Q: What does phonons alone in PBEsol, at 300 K give for orthorhombic B1 C1 Y1 in Cmcm?
A: The electron MFP at room temperature is 10.4 nm.

Q: What does r²SCAN give for hexagonal Ga3 Ge2 Lu3 Ni1 in P6̄2m?
A: The calculated density is 9.58 g cm⁻³, the ΔE vs. competing phases is -9 meV per atom, the cohesive energy is 4.49 eV/atom and the total DOS at the Fermi energy is 0.41 per eV per atom.

Q: What does r²SCAN give for tetragonal ordered ZnSe₀.₅S₀.₅ in P4̄m2?
A: The total (electronic + ionic) dielectric constant is 9.0.

Task: estimate the r²SCAN result for hexagonal Al3 B1 Mo2 Zr3 in P6₃/mcm.
Answer: net spin moment 0.00 μB/atom